At the HSE06-D3(BJ)//r2SCAN+rVV10 level, the reaction Mo(PhEt)2 → Mo(PhEt)* + PhEt (Mo(PhEt)2 = bis(ethylbenzene)molybdenum) on AlN(0001), with NH2 on three in four of the top Al atoms and NH3 on the rest (1.00 nm² cell) (remark: r2SCAN+rVV10 missed its lab check on barriers; a higher saddle may lie on the way; a lower path may exist; an unconfirmed saddle; the polar slab has an unscreened field) shows an activation barrier from the adsorbed state of 2.14 eV.